tetragonal FeRhPt6 (space group P4/mmm)
functional: r2SCAN meta-GGA
CIELAB lightness L*: 87
CIELAB a*: 0.00
b* value: 0.00
chroma C*: 1